Simulation summary

Task: estimate the DFT-r2SCAN result for Li6BiSb (P4/mmm).
Answer: energy of mixing from Li3Sb and Li3Bi in the Fm-3m structure 0.981 meV/atom